Calculated properties

r2SCAN predicts that ordered Cd$_{0.25}$Mg$_{0.75}$O [R$\bar{3}$m] has a lowest optical phonon at the zone centre (negative if imaginary) of 112.4 cm⁻¹, a mean electronic relative permittivity of 3.582, a long-wavelength refractive index (mean over directions) of 1.893 and a birefringence (extraordinary less ordinary index) of 0.007.
PBEsol on HSE06 bands + spin-orbit coupling gives ordered Ge$_{0.25}$Si$_{0.75}$ [R3m] (under biaxial strain of +0.8% in the (0001) plane) an electron mobility at 300 K (mean over directions) of 1070 cm²/(V s), an electron mobility at 300 K (in the strained plane, on average) of 1132 cm²/(V s) and an electron mobility at 300 K (normal to the strained plane) of 947.7 cm²/(V s).
MACE-MPA-0 (machine-learned potential) predicts that ordered TiPtNiIn$_{0.5}$Al$_{0.5}$ [P$\bar{4}$m2] (P = 3 GPa) has a lowest optical phonon at the zone centre (negative if imaginary) of 72.53 cm⁻¹.
PBEsol predicts that RbCuAg$_2$TeSe [Cm] has a static dielectric constant of 8.1.
r²SCAN+D3(BJ) predicts that hexagonal HgO (+0.8% strain applied along the [0001] axis) has an energy relative to the unstrained cell of 0.165 meV/atom and a uniaxial stress, positive in tension of 0.418 GPa.
WC gives CsH2I [Pmmn] (+0.8% biaxial strain in the (001) plane) a volume of 30.2 Å³ per atom.
vdW-DF-C09 gives Sr3YAl8 [P3m1] (remark: doubtful: it includes the strain energy of another functional's geometry) a formation energy of -0.38 eV per atom.
LDA gives CaS$_2$ [Immm] a volume of 21.6 Å³ per atom.